First-principles data

Calculations on the reaction Ga(tfac)* + F* + Htfac(g) → Ga(tfac)2* + HF(g) (tfac = trifluoroacetylacetonate) at a top Ga atom (originally bonded to 3 F and 2 O) on fluorinated β-Ga2O3(010) with 11.6 F/nm² (simulation cell with a 1.37 nm² cross-section parallel to the surface) with ωB97M-V//r2SCAN+rVV10 (remark: not checked against measurements; a state may be metastable; the surface is metastable, as it has a lower form) yield a reaction energy of the ligand uptake step of 0.15 eV.

With rev-vdW-DF2//r2SCAN+rVV10, we obtain for the reaction Zn(PMe3)* + PMe3(g) → Zn(PMe3)2* at a top Zn atom (originally bonded to 4 Cl) on (100) surface of δ-ZnCl2 (simulation cell with a 1.82 nm² cross-section parallel to the surface) (remark: not checked against measurements; a state may be metastable) a reaction energy of the ligand uptake step of -0.66 eV.